compound; case; theory; remark; lowest segregation energy relative to the same kind of site in bulk CuAl2 (negative if bound) [eV]
Cl_Cu substitution at the (112)[1-10] STGB in θ-CuAl2; solute coverage 1.21 atoms/nm²; GGA-PBEsol; "not checked against measurements; may include another fault beside the boundary; a lower structure may exist"; -1.55